DFT-PBEsol gives cubic perovskite barium metagermanate a volume of 12.1 Å³ per atom.